First-principles data

## SrLi3GeN2 in P21/m, monoclinic
r²SCAN+rVV10, from the Fermi surface results
⟨ω_p⟩: 2.93 eV

## AlAuZr in Pnma, orthorhombic
r²SCAN, from the Fermi surface results
⟨ω_p⟩: 3.17 eV

## CrZrSi in Pnma, orthorhombic
r²SCAN, from the Fermi surface results
⟨ω_p⟩: 2.73 eV

## RhLaGe in Pnma, orthorhombic
r²SCAN, from the Fermi surface results
⟨ω_p⟩: 1.56 eV